{"formula": "PuP2S6", "sg": "P42/m", "xc": "r2SCAN+rVV10", "absolute value of the spin moment μ_S at the Pu site (SOC included) [μ_B]": 3.89}